First-principles data

* IrP3O9 [P-1]: r2SCAN meta-GGA vibrational free energy (50 K) 101 meV/atom, vibrational free energy (100 K) 100 meV/atom, vibrational free energy (200 K) 93 meV/atom, vibrational free energy (298 K) 80 meV/atom, vibrational free energy (600 K) 13 meV/atom, vibrational free energy (1000 K) -127 meV/atom
* MnGeO [Imm2]: r2SCAN meta-GGA vibrational free energy (50 K) 39 meV/atom, vibrational free energy (100 K) 35 meV/atom, vibrational free energy (200 K) 18 meV/atom, vibrational free energy (298 K) -9 meV/atom, vibrational free energy (600 K) -132 meV/atom, vibrational free energy (1000 K) -354 meV/atom
* full-Heusler Fe2TiSi: r2SCAN meta-GGA vibrational free energy (50 K) 55 meV/atom, vibrational free energy (100 K) 55 meV/atom, vibrational free energy (200 K) 48 meV/atom, vibrational free energy (298 K) 32 meV/atom, vibrational free energy (600 K) -54 meV/atom, vibrational free energy (1000 K) -226 meV/atom
* ScGaCr2O6 [R3]: r2SCAN+U vibrational free energy (50 K) 74 meV/atom, vibrational free energy (100 K) 74 meV/atom, vibrational free energy (200 K) 68 meV/atom, vibrational free energy (298 K) 56 meV/atom, vibrational free energy (600 K) -15 meV/atom, vibrational free energy (1000 K) -165 meV/atom
* Na(C2H5O2N)(NO3) [Cc]: r2SCAN meta-GGA vibrational free energy (50 K) 181 meV/atom, vibrational free energy (100 K) 179 meV/atom, vibrational free energy (200 K) 169 meV/atom, vibrational free energy (298 K) 155 meV/atom, vibrational free energy (600 K) 90 meV/atom, vibrational free energy (1000 K) -37 meV/atom
* Rb6Si2O7 [P21/c]: r2SCAN meta-GGA vibrational free energy (50 K) 56 meV/atom, vibrational free energy (100 K) 52 meV/atom, vibrational free energy (200 K) 34 meV/atom, vibrational free energy (298 K) 7 meV/atom, vibrational free energy (600 K) -112 meV/atom, vibrational free energy (1000 K) -325 meV/atom
* Ba2LaO3 [Immm]: r2SCAN meta-GGA vibrational free energy (50 K) 33 meV/atom, vibrational free energy (100 K) 29 meV/atom, vibrational free energy (200 K) 11 meV/atom, vibrational free energy (298 K) -18 meV/atom, vibrational free energy (600 K) -150 meV/atom, vibrational free energy (1000 K) -383 meV/atom
* YPtAs [P6_3/mmc]: r2SCAN meta-GGA vibrational free energy (50 K) 23 meV/atom, vibrational free energy (100 K) 18 meV/atom, vibrational free energy (200 K) -7 meV/atom, vibrational free energy (298 K) -43 meV/atom, vibrational free energy (600 K) -198 meV/atom, vibrational free energy (1000 K) -463 meV/atom
* Ga2Si2O7 [P2_1/c]: r2SCAN meta-GGA vibrational free energy (50 K) 90 meV/atom, vibrational free energy (100 K) 89 meV/atom, vibrational free energy (200 K) 83 meV/atom, vibrational free energy (298 K) 71 meV/atom, vibrational free energy (600 K) 1 meV/atom, vibrational free energy (1000 K) -143 meV/atom
* chalcopyrite CdSnAs2 [I-42d]: r2SCAN+rVV10 vibrational free energy (50 K) 25 meV/atom, vibrational free energy (100 K) 19 meV/atom, vibrational free energy (200 K) -5 meV/atom, vibrational free energy (298 K) -41 meV/atom, vibrational free energy (600 K) -194 meV/atom, vibrational free energy (1000 K) -457 meV/atom
* Sr3CaRhO6 [R-3c]: r2SCAN meta-GGA vibrational free energy (50 K) 53 meV/atom, vibrational free energy (100 K) 52 meV/atom, vibrational free energy (200 K) 41 meV/atom, vibrational free energy (298 K) 22 meV/atom, vibrational free energy (600 K) -76 meV/atom, vibrational free energy (1000 K) -263 meV/atom
* YMnInSe3 [P2_1/m]: r2SCAN+rVV10 vibrational free energy (50 K) 22 meV/atom, vibrational free energy (100 K) 15 meV/atom, vibrational free energy (200 K) -12 meV/atom, vibrational free energy (298 K) -51 meV/atom, vibrational free energy (600 K) -213 meV/atom, vibrational free energy (1000 K) -488 meV/atom
* TlSCN [Pbcm]: r2SCAN meta-GGA vibrational free energy (50 K) 66 meV/atom, vibrational free energy (100 K) 59 meV/atom, vibrational free energy (200 K) 32 meV/atom, vibrational free energy (298 K) -3 meV/atom, vibrational free energy (600 K) -147 meV/atom, vibrational free energy (1000 K) -392 meV/atom
* SrY2O4 [Fd-3m]: r2SCAN meta-GGA vibrational free energy (50 K) 54 meV/atom, vibrational free energy (100 K) 53 meV/atom, vibrational free energy (200 K) 42 meV/atom, vibrational free energy (298 K) 24 meV/atom, vibrational free energy (600 K) -73 meV/atom, vibrational free energy (1000 K) -257 meV/atom
* BaCaZnSb2 [Cmc21]: r2SCAN+rVV10 vibrational free energy (50 K) 20 meV/atom, vibrational free energy (100 K) 14 meV/atom, vibrational free energy (200 K) -13 meV/atom, vibrational free energy (298 K) -52 meV/atom, vibrational free energy (600 K) -214 meV/atom, vibrational free energy (1000 K) -490 meV/atom
* ZrFe6Ge6 [P6/mmm]: r2SCAN meta-GGA vibrational free energy (50 K) 36 meV/atom, vibrational free energy (100 K) 33 meV/atom, vibrational free energy (200 K) 18 meV/atom, vibrational free energy (298 K) -7 meV/atom, vibrational free energy (600 K) -128 meV/atom, vibrational free energy (1000 K) -346 meV/atom
* Ca2RhTiO6 [P2_1/c]: r2SCAN meta-GGA vibrational free energy (50 K) 62 meV/atom, vibrational free energy (100 K) 61 meV/atom, vibrational free energy (200 K) 53 meV/atom, vibrational free energy (298 K) 37 meV/atom, vibrational free energy (600 K) -48 meV/atom, vibrational free energy (1000 K) -217 meV/atom
* ErBi2O4Cl [P4/mmm]: r2SCAN meta-GGA vibrational free energy (50 K) 48 meV/atom, vibrational free energy (100 K) 45 meV/atom, vibrational free energy (200 K) 30 meV/atom, vibrational free energy (298 K) 6 meV/atom, vibrational free energy (600 K) -107 meV/atom, vibrational free energy (1000 K) -313 meV/atom
* CrTiWO6 [P4_2nm]: r2SCAN+U vibrational free energy (50 K) 74 meV/atom, vibrational free energy (100 K) 73 meV/atom, vibrational free energy (200 K) 66 meV/atom, vibrational free energy (298 K) 53 meV/atom, vibrational free energy (600 K) -22 meV/atom, vibrational free energy (1000 K) -177 meV/atom
* CsAlF4·2H2O [C2/c]: r2SCAN meta-GGA vibrational free energy (50 K) 145 meV/atom, vibrational free energy (100 K) 143 meV/atom, vibrational free energy (200 K) 133 meV/atom, vibrational free energy (298 K) 118 meV/atom, vibrational free energy (600 K) 41 meV/atom, vibrational free energy (1000 K) -107 meV/atom
* ordered CdTe0.8S0.2 [R3m]: r2SCAN+rVV10 vibrational free energy (50 K) 19 meV/atom, vibrational free energy (100 K) 10 meV/atom, vibrational free energy (200 K) -21 meV/atom, vibrational free energy (298 K) -63 meV/atom, vibrational free energy (600 K) -238 meV/atom, vibrational free energy (1000 K) -529 meV/atom
* CuSO4 [C2/c]: r2SCAN meta-GGA vibrational free energy (50 K) 92 meV/atom, vibrational free energy (100 K) 90 meV/atom, vibrational free energy (200 K) 81 meV/atom, vibrational free energy (298 K) 66 meV/atom, vibrational free energy (600 K) -11 meV/atom, vibrational free energy (1000 K) -164 meV/atom
* Y2S3 [Pnma]: r2SCAN meta-GGA vibrational free energy (50 K) 37 meV/atom, vibrational free energy (100 K) 34 meV/atom, vibrational free energy (200 K) 20 meV/atom, vibrational free energy (298 K) -6 meV/atom, vibrational free energy (600 K) -125 meV/atom, vibrational free energy (1000 K) -342 meV/atom
* L12 TiZn3 [Pm-3m]: r2SCAN meta-GGA vibrational free energy (50 K) 30 meV/atom, vibrational free energy (100 K) 26 meV/atom, vibrational free energy (200 K) 8 meV/atom, vibrational free energy (298 K) -22 meV/atom, vibrational free energy (600 K) -156 meV/atom, vibrational free energy (1000 K) -393 meV/atom